| Formula | Symmetry | System | Functional | Quadrupole coupling eQVzz/h of ²⁷Al [MHz] | Net spin on the atom (in its Voronoi cell) [electrons] |
|---|---|---|---|---|---|
| wurtzite AlN | P63mc | Ga on Al's site next to Li on Al's site, charge +1, spin 3/2, about Cs symmetry, nucleus: Al with 4 N at 1.87 to 1.89 Å, 1.89 Å from the atom with the most spin, mean of 2 alike | PBEsol on HSE06 geometries | 3.02 | 0.001 |
| alpha-aluminum oxide | - | N(O)–Mg(Al) pair, charge +1, spin 1/2, about C1 symmetry, nucleus: Al with 5 O at 1.86 to 1.96 Å and 1 N at 2.06 Å, 2.06 Å from the atom with the most spin | PBEsol on HSE06 geometries | 3.83 | -0.001 |